At the LDA level, a two-dimensional crystal of SnI2 (remark: without LO-TO splitting) shows a highest-frequency Γ mode without LO–TO splitting of 158 cm⁻¹.